Calculated properties

* gaseous S(O)H, name: hydridooxosulfur: binary-encounter-Bethe (BEB) theory on G0W0 levels//ωB97X-D3(BJ) (remark: not checked against measurements) ionization rate constant Kiz for Maxwellian electrons at Te = 2 eV 9.4e-17 m³/s, ionization rate constant Kiz for Maxwellian electrons at Te = 3 eV 8.5e-16 m³/s, ionization rate constant Kiz for Maxwellian electrons at Te = 5 eV 6e-15 m³/s, ionization rate constant Kiz for Maxwellian electrons at Te = 10 eV 3.3e-14 m³/s
* gaseous SiMe2(OiPr), name: isopropoxodimethylsilicon: binary-encounter-Bethe (BEB) theory on G0W0 levels//ωB97X-D3(BJ) (remark: not checked against measurements) ionization rate constant Kiz for Maxwellian electrons at Te = 2 eV 6.5e-16 m³/s, ionization rate constant Kiz for Maxwellian electrons at Te = 3 eV 4.4e-15 m³/s, ionization rate constant Kiz for Maxwellian electrons at Te = 5 eV 2.7e-14 m³/s, ionization rate constant Kiz for Maxwellian electrons at Te = 10 eV 1.4e-13 m³/s